Simulation summary

Task: estimate the r2SCAN+rVV10 result for tetragonal CrCs2H5 (P4/mmm).
Answer: volume 20 Å³ per atom